Simulation summary

Within MACE-MPA-0 (machine-learned potential), RbScSnBr6 [P312] is found to have a formation enthalpy of -1.62 eV/atom.